{"formula": "In-La co-doped wurtzite AlN with 12.5% In and 12.5% La on the cation sites", "case": "single-domain, fully relaxed Al₃₆In₆La₆N₄₈ supercell, one special quasi-random structure", "xc": "HSE06", "remark": "not checked against measurements", "piezoelectric constant e33 [C/m²]": 1.52, "piezoelectric constant e31 [C/m²]": -0.61, "piezoelectric constant e15 [C/m²]": -0.50, "effective e31 of a clamped film [C/m²]": -1.16}
{"formula": "benzotriazole adsorbed on 4H-SiC(0001), with one OH on each top Si atom", "case": "associative (non-dissociative) adsorption at 1.02 nm⁻²", "xc": "HSE06-D3//r2SCAN+rVV10", "remark": "not checked against measurements; an idealized termination", "adsorption energy, defined as E(adsorbate/surface) − E(surface) − E(free adsorbate) [eV]": -0.71}
{"formula": "diamond cubic elemental silicon", "case": "Nb at a substitutional site, charge 0, spin 1/2, about D2d symmetry, nucleus: Si with 4 Si at 2.35 to 2.36 Å, 7.7 Å from the atom with the most spin, mean of 8 alike", "xc": "r2SCAN on HSE06 geometries", "remark": "the isotropic part lacks core polarization", "Si-29 contact hyperfine constant [MHz]": -1.51, "anisotropic ²⁹Si hyperfine constant b (A∥ = a + 2b) [MHz]": 0.08}
{"formula": "rutile magnesium difluoride", "sg": "P4₂/mnm", "case": "substitutional C impurity at the F site", "xc": "HSE06", "remark": "a charge may not be stable", "E_ZPL (electron capture, initial charge +1) [eV]": 5.04, "lattice reorganization energy λ (e⁻ capture, initial q = +1) [eV]": 5.32, "mean phonon energy Eph for capture of an electron by the +1 charge state [meV]": 20, "HR factor S, lower limit (e⁻ capture, charge state +1)": 260.8, "classical nonradiative multiphonon (NMP) barrier for electron capture in charge state +1 [eV]": 0.00}
{"formula": "layered hexagonal (held flat) AlN with Mg on 16.7% of the cation sites and V on 8.33% of the cation sites", "case": "stress-free, one quasi-random Al36Mg8V4N48 cell", "xc": "PBEsol", "remark": "not checked against measurements", "energy difference from the wurtzite phase, E − E_wurtzite [meV per formula unit]": 107.3}
{"formula": "a 3-layer stack of MoSe2 in AbA CaC AcA stacking", "case": "sites lettered from the bottom, anions in capitals", "xc": "optB86b-vdW", "remark": "not checked against measurements", "calculated E_gap [eV]": 1.03}
{"formula": "the reaction SiH3F* → SiH2F* + H* on W(110)", "xc": "rev-vdW-DF2", "remark": "this method missed its lab check; it probably has a faster way to split", "activation energy (Ea) relative to the adsorbed reactant state [eV]": 0.04, "apparent activation energy relative to the gas-phase reactant [eV]": -2.68}
{"formula": "hydroxylated monoclinic ZrO₂ (1̄11) surface with a bridging OH density of 4.5 nm⁻²", "case": "reaction Ru(tmm)(CO)3 → Ru(tmm)(CO)2* + CO (Ru(tmm)(CO)3 = tricarbonyl(trimethylenemethane)ruthenium) at a full inhibitor layer of butanal (bound by butanal + H* → C4H9O*; 3.0 per nm²), less one molecule per cell,, 1.33 nm² surface unit cell, gas-phase pressure of 10 Pa", "xc": "transition-state theory on optB88-vdW//r2SCAN+rVV10", "remark": "not checked against measurements; with estimated vibrations", "Arrhenius activation energy of the reaction from the adsorbed state at 250 °C [eV]": 1.84, "log10(k/s⁻¹) from the adsorbed state at 250 °C": -4.7, "log10 kr (reverse reaction, kr in s⁻¹) at 250 °C": 11.5, "lg of the reactive collision probability at the surface at 250 °C": -12.7}
{"formula": "amorphous InGaZnO4 (cooled at 3 K/ps)", "case": "O atom (bonded to 1 In, 1 Ga and 1 Zn; 2.75 Å from the defect) at interstitial H (charge -1; as a hydroxyl; nearest metals Zn at 2.2 Å, In at 2.6 Å, Ga at 2.6 Å, In at 2.7 Å and In at 2.8 Å)", "xc": "r²SCAN", "remark": "not checked against measurements; a learned potential made the glass; metals trap two of the electrons, and in HSE06 such forms are almost never as stable as charge +1; includes a lasting rearrangement of the glass; without the cell's charged background, about 0.2 eV higher per unit of positive charge; with the core hole its sign may differ", "O 1s binding energy shift in the initial-state approximation, relative to the O mean in the pristine film [eV]": -0.40, "ΔEB(O 1s, initial state) with respect to the same site in the defect-free cell [eV]": -0.10}
{"formula": "adsorbate-free InN(101̄0)", "case": "reaction NH3(g) → NH2* + H* (dissociative adsorption; NH2 goes to the In atom and H to the N atom) at two bonded surface atoms (bare In and bare N), 1.61 nm² surface cell", "xc": "r2SCAN+rVV10", "d(N–In) at the TS (bond formed) [Å]": 2.20, "d(H–N) at the TS (bond formed) [Å]": 1.39, "transition-state interatomic distance of the N–H bond broken in the reaction [Å]": 1.27, "lower bound on the magnitude of the imaginary frequency at the transition state [1/cm]": 1319}
{"formula": "Al(Me-amd)(C₂H₅)₂ on Al₃Sc(111) terminated by both Al and Sc", "case": "Me-amd: N,N'-dimethylacetamidinate", "xc": "rev-vdW-DF2", "max. C-N bond length (adsorbate) [Å]": 1.48, "Al-N bond length of the adsorbed species [Å]": 2.08}
{"formula": "nitrided SiO2 on Si(001)", "case": "Si dangling bond (backed by three Si, a centre of the Pb family) near the interface, 1.0 Å into the Si from interface 1, total charge 0, reaction: Si• + H2 → Si-H + H", "xc": "r2SCAN+rVV10", "remark": "one path at one site in one model; the released atom ends up bonded, not free; the same calculation in HSE06 missed its lab check", "EIS relative to neutral DB + H₂(g) [eV]": 0.68, "apparent activation energy relative to the separated neutral dangling bond and gas-phase H₂ [eV]": 0.92, "final-state energy relative to the isolated neutral dangling bond and gas-phase H₂ [eV]": 0.66, "ΔE_rxn (separated reactants → separated products) [eV]": 1.41}
{"formula": "amorphous ternary oxide containing indium and gallium in a mole ratio of 1 to 2", "case": "O atom (bonded to 2 In and 1 Ga; 3.78 Å from the defect) at an O vacancy holding one H (charge +1; as H on metal; the missing O was bonded to 2 In and 1 Ga; nearest metals Ga at 1.9 Å, In at 2.2 Å, In at 2.4 Å, Ga at 3.0 Å and Ga at 3.4 Å)", "xc": "r²SCAN", "remark": "such values missed their lab check; a learned potential made the glass", "¹⁷O quadrupole coupling C_Q (eQV_zz/h) [MHz]": 4.28, "asymmetry parameter η of the electric field gradient tensor": 0.45}
{"formula": "amorphous In-Ga oxide (In:Ga = 1:1)", "case": "O atom (bonded to 3 Ga at 1.86 to 1.89 Å), defect-free, quenched sample 4", "xc": "HSE06 on r2SCAN geometries", "remark": "such values missed their lab check; a learned potential made the glass", "¹⁷O quadrupole coupling C_Q (eQV_zz/h) [MHz]": 6.43}
{"formula": "HBr on unpassivated, bare Ni(111)", "case": "coverage 1.20 per nm², reacted: split into Br (on Ni) and H (on Ni), 1 Br-H bond opened", "xc": "vdW-DF2", "remark": "the same calculation in r2SCAN+rVV10 missed its lab check; other products may be lower", "E_ads for reactive adsorption from the gas phase (negative if exothermic) [eV]": -1.59}
{"formula": "hydrogenated amorphous silicon carbonitride (a-SiCN:H, 39 at.% H, Si₃₆N₂₂C₂₈H₅₄ cell)", "case": "one HCl molecule, most stable site in a single supercell, center 2.69 Å from the nearest unperturbed host atom, shortest guest–host distance d(H–H) = 1.48 Å", "xc": "PBE0-D3(BJ) on r2SCAN+rVV10 geometries", "remark": "not checked against measurements; the glass is a bond-switching model; for the intact gas, which may also react with the glass", "energy of solution from the gas phase (negative if energetically favourable) [eV]": -0.47}